We ran r2SCAN+rVV10 on a neutral Sc vacancy in ScSiSe3 (R-3) (Sc-rich) (remark: ends as another defect, in which one Si atom has moved into the empty site) and found that its defect formation enthalpy ΔH_f is 6.90 eV.
We ran r²SCAN on a neutral Cu vacancy in Sr2Cu2CoO2S2 (I4/mmm) (Cu-rich) and found that its defect formation enthalpy ΔH_f is 0.01 eV.
When a neutral Ge vacancy in TaNiGe (Pnma) (at the Ge-rich extreme) is calculated with r²SCAN (remark: ends as Ni on Ge's site, 4.4 Å from a vacancy of Ni), the defect formation enthalpy ΔH_f is 2.10 eV.
We ran r²SCAN on a neutral Sn vacancy in Cu6SnWS8 (F-43m) (Sn-rich) (remark: ends as Cu on Sn's site beside a vacancy of Cu) and found that its defect formation enthalpy ΔH_f is 2.80 eV.
When a neutral Hf vacancy in Ba2Hf7O16 (R-3) (site 18f at 0.0 0.37 0.88, Hf-rich) is calculated with r²SCAN, the defect formation enthalpy ΔH_f is 14.80 eV.
When a neutral Ge vacancy in Heusler Rh2MnGe (Fm-3m) (at the Ge-rich extreme) is calculated with r²SCAN (remark: ends as Mn on Ge's site beside a vacancy of Mn), the defect formation enthalpy ΔH_f is 0.97 eV.